Simulation summary

crystal	space group	case	method	remark	average in-plane stress (tensile positive) [GPa]
AgAlCuPt	Pmmm, no. 47	(001) in-plane biaxial strain of +2%	PBEsol	doubtful	4.109
WMo3Se4Te4	Pm	+2.25% biaxial strain in the (001) plane	rev-vdW-DF2	-	3.683
O4ScTa	Pc, no. 7	under biaxial strain of +2% in the (010) plane, other dimensions fixed	r2SCAN	-	5.491
O8Sn7Zn	Pmm2, no. 25	under biaxial strain of -1.5% in the (001) plane, other dimensions fixed	r2SCAN+D3(BJ)	-	-3.115
GeSn2Te3	P-3m1, no. 164	(11-20) in-plane biaxial strain of -2%	PBE	-	-1.711
ordered Sn0.25Ge0.25Si0.5O2	C2, no. 5	(010) in-plane biaxial strain of -1%	rigid-ion Morse (force field)	-	-0.129
Pb3Sn3S5Se	Cm	-4.5% biaxial strain in the (001) plane, other dimensions held	PBEsol	-	-8.071
CaO4W	I4_1/a, no. 88	(001) in-plane biaxial strain of -3%	PBE	-	-5.481
MoNb3Se8	Pmm2, no. 25	(010) in-plane biaxial strain of +1.5%	rev-vdW-DF2	-	2.504
4H-CSi	-	under biaxial strain of -1.5% in the (10-10) plane, other dimensions fixed	PBEsol	-	-9.243
sinoite (N2OSi2)	-	(001) in-plane biaxial strain of +3%	PBEsol	-	10.66
tetragonal O3W	P4/ncc, no. 130	(001) in-plane biaxial strain of +2.4%	r2SCAN	-	3.968
Bi2FeO6Ru	R3, no. 146	(0001) in-plane biaxial strain of +1%	MACE-MPA-0 (machine-learned potential)	-	0.403
O6SnSr2Zr	I4/m, no. 87	(100) in-plane biaxial strain of -2.4%	PBEsol	-	-8.311
Pt2SbAs	P-6m2	-1% biaxial strain in the (0001) plane	PBEsol	-	-1.995
In5Sn	R32	+1% biaxial strain in the (0001) plane	PBE+SOC	-	0.368
ordered ZnSe0.5Te0.5	R3m, no. 160	(0001) in-plane biaxial strain of -1.2%	PBEsol	doubtful	-1.509
SbSn	Pmna, no. 53	(001) in-plane biaxial strain of -2%	PBEsol	-	-1.643
O5SnW	Pmn2_1, no. 31	under biaxial strain of -4.5% in the (010) plane, other dimensions fixed	r2SCAN	-	-25.05
beta-N4Si3	P6_3/m, no. 176	(0001) in-plane biaxial strain of +2%	PBE	-	10.35
cubic SeZn	-	(111) in-plane biaxial strain of +2%	WC	doubtful	2.422
Ge2Sb2Te5	Cm, no. 8	(100) in-plane biaxial strain of +3.6%	PBEsol	-	2.744
Ge2O6Sn	C2, no. 5	(010) in-plane biaxial strain of -2%	rigid-ion Morse (force field)	-	-0.723
ordered Si0.5Ge2.5N4	Pm, no. 6	under biaxial strain of +1.6% in the (001) plane, other dimensions fixed	r2SCAN	-	7.457